Calculated properties

| crystal | symmetry | system | method | result |
|---|---|---|---|---|
| ScZr2In3(100) surface | No. 65 | film thickness 4.4 Å | r2SCAN meta-GGA | N(E) within ~0.2 eV of EF 1.522 states/eV per atom |
| Zr2Ti3NbN6 | No. 25 | neutral V_Zr (site 2 of 2), 48-atom cell, chemical potentials of the pure elements | r²SCAN+D3(BJ)-ATM | ΔEf 3.3 eV |
| La2MnIr3P4 | No. 115 | Ti_Mn, substituted fraction x = 1/4 | r2SCAN meta-GGA | a-axis length 4.225 Å; unit-cell parameter c 9.718 Å; lattice volume change on a per-atom basis 3.371 % |
| Ba4SbTe2Cl | I4/mmm | (100) surface, 3.4 Å film | HSE06 hybrid DFT | ionization potential 3.3 eV |
| LaAlWO6(11-20) surface | No. 149 | film thickness 5.1 Å | HSE06 hybrid DFT | EA 3.9 eV |
| ScZr2Co(100) surface | No. 62 | film thickness 6.2 Å | r2SCAN meta-GGA | specific surface energy 1.8 J m⁻² |
| RhPtNiAl3 | P4mm | (110) surface, 8.3 Å film | r2SCAN meta-GGA | vacuum work function 4.9 eV |
| Sc2Pt4AlGe | No. 38 | Ir_Pt (next to 1 Al, 2 Ge, 4 Pt and 4 Sc), substituted fraction x = 1/12 | HSE06 hybrid DFT | N(E) within ~0.4 eV of EF 0.257 states/eV per atom |
| Ti2Pt9In | No. 123 | neutral V_Pt (site 2 of 4), 24-atom cell, chemical potentials of the pure elements | r2SCAN meta-GGA | ΔEf 2.0 eV |
| CuZn2Al | No. 139 | - | HSE12s | N(E) within ~0.4 eV of EF 0.269 states/eV per atom |
| K2NaSbO4 | I-4 | (100) surface, 15.3 Å film | HSE06 hybrid DFT | EA 3.0 eV |
| LN-type zinc metastannate | - | Br_O, substituted fraction x = 1/24 | r2SCAN meta-GGA | a-axis length 5.345 Å; unit-cell parameter c 14.43 Å; average distance from the dopant site to its 4 nearest neighbors 2.560 Å; lattice volume change on a per-atom basis 5.866 % |